Simulation summary

pristine (001) facet of C54-type TiSi$_{2}$, Si atom (in C8H21N2Si; bonded to H and 2 N, and to Si of the surface) of reacted SiH2(NHtBu)2 (split into C8H21N2Si (on Si and Ti) and H (on Si)), at a coverage of 0.64/nm² / r²SCAN+rVV10 (remark: the thin slab distorts; the surface is metastable, as it has a lower form; other products may be lower) / bonded Si–H distance: 1.49 Å / bonded Si–N distance: 1.81 Å / Si–Si bond length to the surface: 2.30 Å / z − z(top heavy atom of the adsorbate-free surface): 2.1 Å
bare Ir(111), Si atom (in SiH; bonded to H, and to 3 Ir of the surface; one of 2 alike) of reacted Si2H6 (split into H2Si2 (on Ir) and 4 × H (on Ir)), coverage 0.98 per nm² / r²SCAN+rVV10 (remark: other products may be lower) / bonded Si–H distance: 1.48 Å / shortest adsorbate–surface Si–Ir distance: 2.26 Å / maximum bond length r$_{max}$(Si–Ir_surf): 2.34 Å / z − z(top heavy atom of the adsorbate-free surface): 1.8 Å
amorphous SiO$_{2}$ surface at a coverage of 4.1 OH per nm², Si atom (in H8NSi3; bonded to 3 H and N; one of 2 alike) of the adsorbed product of the step O-H* + SiH3(NSi2H6) → O-SiH2(NSi2H6)* + H2, at a coverage of 0.69/nm² / r²SCAN+rVV10 (remark: one small patch, and a learned potential made the glass; the surface is metastable, as it has a lower form; the product may have lower forms) / bonded Si–H distance: 1.48 Å / bonded Si–N distance: 1.75 Å / z − z(top heavy atom of the adsorbate-free surface): -0.7 Å
Si0.5Ge0.5(100)-(2×1), with one H on each dimer atom, Si atom (in ClH2Si; bonded to 2 H and Cl, and to Si of the surface) of the adsorbed product of the step Si-H* + SiH2Cl2 → Si-SiH2Cl* + HCl, coverage 0.82 per nm² / r²SCAN+rVV10 (remark: one random arrangement of the alloy; the product may have lower forms) / bonded Si–H distance: 1.48 Å / bonded Si–Cl distance: 2.07 Å / Si–Si bond length to the surface: 2.33 Å / z − z(top heavy atom of the adsorbate-free surface): 2.1 Å
clean Si(100)-p(2×2) with buckled dimers, surface Si atom (bonded to H and 3 Si; 0.5 Å below the adsorbate-free surface's top heavy atom) beside intact adsorbed SiHMe3, at a coverage of 0.85/nm² / r²SCAN+rVV10 / bonded Si–H distance: 1.69 Å / length of the shortest silicon–silicon bond: 2.35 Å / longest Si-Si bond distance: 2.41 Å
NiSi(010) (clean surface, Pnma indexing, b = shortest axis), surface Si atom (bonded to H, 4 Ni and Si; 0.1 Å above the adsorbate-free surface's top heavy atom) beside reacted trisilylamine (split into H7NSi3 (on Ni and Si), H (on Si) and H (on Ni)), at a coverage of 0.89/nm² / r²SCAN+rVV10 (remark: the thin slab distorts; the surface is metastable, as it has a lower form; other products may be lower) / bonded Si–H distance: 1.50 Å / shortest Si–Ni bond: 2.28 Å / max. Si-Ni bond distance: 2.37 Å / d(Si–Si): 2.58 Å
ferroelectric orthorhombic HfO$_{2}$, Si atom occupying a Hf lattice site neighboring H at an interstitial site, q = -1, point group C1 / RPBE at r²SCAN's lattice / silicon–hydrogen bond distance in the defect center: 1.403 Å
bare Mo(110), Si atom (in SiH; bonded to H, and to 3 Mo of the surface; one of 2 alike) of the adsorbed product of the step Si2H6 → SiH3* + SiH3*, coverage 0.89 per nm² / r²SCAN+rVV10 (remark: the product may have lower forms) / bonded Si–H distance: 1.49 Å / shortest adsorbate–surface Si–Mo distance: 2.51 Å / maximum bond length r$_{max}$(Si–Mo_surf): 2.53 Å / z − z(top heavy atom of the adsorbate-free surface): 2.0 Å
β-Si3N4(0001) with 6.0 NH2 and 6.0 NH per nm², Si atom (in C4H13N2Si; bonded to H and 2 N, and to N of the surface) of the adsorbed product of the step N-H* + SiH(NMe2)3 → N-SiH(NMe2)2* + HNMe2, coverage 0.67 per nm² / r²SCAN+rVV10 (remark: the product may have lower forms) / bonded Si–H distance: 1.49 Å / bonded Si–N distance: 1.72 Å / adsorbate–substrate bond distance d(Si–N): 1.71 Å / z − z(top heavy atom of the adsorbate-free surface): 1.6 Å
bare NiAl(110), Si atom (bonded to H and N, and to 2 Ni of the surface) of intact adsorbed SiH3(NMe2), coverage 1.08 per nm² / r²SCAN+rVV10 / bonded Si–H distance: 1.49 Å / bonded Si–N distance: 1.83 Å / adsorbate–substrate bond distance d(Si–Ni): 2.26 Å / z − z(top heavy atom of the adsorbate-free surface): 1.8 Å
clean Ge(100)-p(2×2) with buckled dimers, Si atom (in SiH3; bonded to 3 H, and to Ge of the surface; one of 2 alike) of reacted Si2H6 (split into 2 × SiH3 (on Ge)), at a coverage of 0.78/nm² / r²SCAN+rVV10 (remark: other products may be lower) / bonded Si–H distance: 1.49 Å / adsorbate–substrate bond distance d(Si–Ge): 2.38 Å / z − z(top heavy atom of the adsorbate-free surface): 1.8 Å
bare a-Al$_{2}$O$_{3}$ surface, Si atom (in SiH3; bonded to 3 H, and to O of the surface) of reacted SiH4 (split into SiH3 (on O) and H (on Al)), at a coverage of 0.90/nm² / r²SCAN+rVV10 (remark: one small patch, and a learned potential made the glass; other products may be lower) / bonded Si–H distance: 1.48 Å / adsorbate–substrate bond distance d(Si–O): 1.67 Å / z − z(top heavy atom of the adsorbate-free surface): 1.2 Å
uncovered (0001) face of ruthenium, Si atom (bonded to H and 3 C) of intact adsorbed SiHMe3, at a coverage of 0.99/nm² / r²SCAN+rVV10 (remark: at best metastable, as a reacted form is lower) / bonded Si–H distance: 1.49 Å / shortest Si–C bond: 1.86 Å / max. Si-C bond distance: 1.89 Å / z − z(top heavy atom of the adsorbate-free surface): 4.0 Å
β-Ga$_{2}$O$_{3}$, Si atom occupying a Ga lattice site neighboring H at an interstitial site, net charge 0, gallium site of coordination number 4, defect symmetry C1 / RPBE at r²SCAN's lattice / silicon–hydrogen bond distance in the defect center: 1.553 Å
clean (110) surface of RuAl, Si atom (bonded to 2 H and 2 N, and to 2 Ru of the surface) of intact adsorbed SiH2(NMe2)2, at a coverage of 1.00/nm² / r²SCAN+rVV10 (remark: at best metastable, as a reacted form is lower) / bonded Si–H distance: 1.50 Å / bonded Si–N distance: 1.90 Å / adsorbate–substrate bond distance d(Si–Ru): 2.62 Å / z − z(top heavy atom of the adsorbate-free surface): 2.3 Å
amorphous InGaZnO$_{4}$ surface at a coverage of 6.9 OH per nm², Si atom (bonded to H and 3 N, and to O of the surface) of intact adsorbed SiH(NMe2)3, at a coverage of 0.86/nm² / r²SCAN+rVV10 (remark: one small patch, and a learned potential made the glass; the surface is metastable, as it has a lower form; at best metastable, as a reacted form is lower) / bonded Si–H distance: 1.49 Å / shortest Si–N bond: 1.77 Å / max. Si-N bond distance: 1.89 Å / adsorbate–substrate bond distance d(Si–O): 1.92 Å / z − z(top heavy atom of the adsorbate-free surface): 0.5 Å